Computed values

With r²SCAN, we obtain for Zn3GaRhO6 (R3m) a formation energy of -1.57 eV/atom.